Simulation summary

Crystal & Symmetry & Case & Functional & Remark & Minimum principal component of the elastic dipole tensor for q = 0 (positive = expansive) [eV] & P2 (q = 0), elastic dipole tensor eigenvalue with P1 ≤ P2 ≤ P3 (positive for expansion) [eV] & Elastic dipole tensor, max. principal value (q = 0, > 0 for expansion) [eV] \\
\hline
4H-SiC & P63mc & Sc on Si's site next to interstitial H, in its lowest form at each charge & DD-r2SCAN & not checked against measurements & 12.2 & 17.4 & 18.8 \\